| Formula | Case | Method | Remark | +1/0 trap level above the valence band edge of 4H-SiC [eV] | +1/0 ionization level below the CBM of 4H-SiC [eV] | Defect level (+1/0) above E$_{V}$ of a-SiO$_{2}$ [eV] | Thermodynamic transition level (+1/0), energy below the conduction band minimum of amorphous SiO$_{2}$ [eV] |
|---|---|---|---|---|---|---|---|
| interstitial O near the interface of SiO$_{2}$ on the polar faces of 4H-SiC | 7.2 Å into the 4H-SiC from interface 1, the Si face, (0001), of 4H-SiC against SiO2, bonded to 1 C + 2 Si at charge +2, bonded to 4 Si at charge -2 | hybrid DFT (HSE06) | one site in one model; its depth differs with its charge; this method missed its lab check | 0.26 | 2.88 | 2.32 | 5.15 |